DFT results

Compound & Space group & Theory & Heat of formation [eV/atom] & experiment \\
\hline
Fe2O3 & #62 & r2SCAN+U & -1.52 & Fe2O3 (α, haematite, corundum type, R-3c): formation enthalpy -822 kJ/mol (298 K) \\
YCoSn & #216 & r2SCAN meta-GGA & -0.39 & - \\